DFT results

MS2 run on Be2Zn6S6TeSe (Pm, monoclinic) (remark: doubtful: it includes the strain energy of another functional's geometry) finished: mixing enthalpy with respect to R3m BeZn3S3Se and R3m BeZn3S3Te = 2.735 meV atom⁻¹